PBE+D4 predicts that rhombohedral magnesium cadmium mercury oxide Mg$_{2}$CdHg$_{3}$O$_{6}$ [R3] (+2% biaxial strain in the (0001) plane) (remark: doubtful: it includes the strain energy of another functional's geometry) has an energy relative to the unstrained cell of 1.272 meV/atom.

r²SCAN gives trigonal Zr$_{8}$Mo$_{4}$CN$_{3}$ [P-3m1] (at 4 GPa) a change in volume of -2.233 %.

r²SCAN predicts that a sheet of molybdenum sulfide MoS$_{2}$ (+1.5% uniaxial strain along a shortest lattice vector) has a mean electron effective mass of 0.41 electron masses.

MACE-MPA-0 (machine-learned potential) predicts that rock-salt AlN has a formation energy of -1.3 eV per atom. Measurements on AlN (P63mc) find a formation enthalpy of -76.1 kcal/mol (298 K, dissociation pressure).